Computed values

crystal & theory & result \\
\hline
oxygen adsorbed on V(110) after dosing 3 L O$_{2}$ at 350 K & the mean of r²SCAN and BEEF-vdW & adsorption energy of the last O atoms -5.11 eV; mean O adsorption energy -5.15 eV \\
antimony impurity occupying germanium site 6 in plane 4, surrounded by 2 Ge and 2 Si, at an amorphous Ti$_{0.50}$(Si,Ge)0.50 contact on Si$_{0.5}$Ge$_{0.5}$ (wide sample 6) & r2SCAN & volume added by the dopant 7.79 Å³; energy left once the dopant is taken out 0.00073 eV; volume change left once the dopant is taken out, in size 0.17 Å³ \\
oxygen on a monolayer of Ta on Nb(110) & HSE06 (VASP) & O adsorption energy from 1/2 to 1 ML -3.92 eV \\
S hopping along O-Si⁴⁺-S(for O) in amorphous SiO2, model B (around 31: Si-O-Si 128° and 130°) & HSE06 & migration barrier 0 eV \\
Ir Σ9(114) GB with P and H interstitials at sites 1 and 3, respectively & LDA (Quantum ESPRESSO, on a learned potential's structure, mesh ang: 32) & segregation energy per defect -1.27 eV; boundary energy 0.61 J/m² \\
single molecule of HF$_{2}$Si-OSiF$_{3}$ & MP2 (Psi4, basis: cc-pwCVTZ, core: correlated) & reaction energy with a CF radical -1.208 eV \\
O diffusion through the O-Si⁴⁺-O unit at site 50 in a-SiO$_{2}$ model B (∠Si-O-Si = 129° and 134°) & HSE06 (CP2K, on a learned potential's structure) & migration barrier 1.38 eV \\
Si hop via Si0–Si2+–O at the (001) Si/SiO$_{2}$ interface (model A, entry 20, d_Si–Si = 2.36 Å, θ_Si–O–Si = 139°) & PET-MAD (a learned potential) & formation energy relative to the atom in crystalline Si 3.75 eV \\
B for Ge in plane 4 (site 3, with 3 Ge and 1 Si as neighbours) at a contact of amorphous Ti0.50(Si,Ge)0.50 on Si0.5Ge0.5, sample 3 & HSE06 (our DFT code, unrelaxed) & segregation energy from the bulk -0.27 eV; shift of the electron barrier 0.740 eV \\
second configuration of the Cu Σ17(530) GB & r²SCAN (CP2K, on a learned potential's structure) & specific resistance 0.217 fΩ m² \\
chemisorbed oxygen on Tc/Fe(110) capped with one monolayer of Fe (+3% strain) & r²SCAN (VASP, free layers: 2, k points: 12, layers: 4) & O adsorption energy at 1/4 ML -3.69 eV; upright O vibration at 1/4 ML 484 cm⁻¹ \\
S substituting for Si in the film (site 1, 2 Ti and 2 Si neighbors) of the amorphous Ti$_{0.50}$Si$_{0.50}$/Si contact (wide sample 9) & r2SCAN & volume added by the dopant -1.23 Å³; energy left once the dopant is taken out 0.0019 eV; volume change left once the dopant is taken out, in size 0.95 Å³ \\
Sb_Si at the a-Ti$_{0.50}$Si$_{0.50}$/Si contact (sample 11, plane 1, site 1, neighbours: 3 Ti, 3 Si) & HSE06 + spin-orbit coupling & segregation energy from the bulk -1.12 eV; shift of the electron barrier -0.034 eV \\
sample 26 of the contact of amorphous Ti$_{0.50}$Si$_{0.50}$ on silicon with Si replaced by B at plane 3, site 2 (4 Si neighbours) & r²SCAN (our DFT code, unrelaxed, k points: 2) & segregation energy from the bulk -0.96 eV; shift of the electron barrier 0.303 eV \\
Σ3(112) grain boundary in Rh with O at interstitial site 2 & r²SCAN (our DFT code, on a learned potential's structure, mesh ang: 32) & segregation energy per defect -0.52 eV \\
Σ3(112) boundary in tungsten (3-fold cell) with F segregated to interstitial site 1, P to interstitial site 3 and S to the tight substitutional site & r²SCAN (our DFT code, on a learned potential's structure, mesh ang: 32) & segregation energy per defect -0.64 eV \\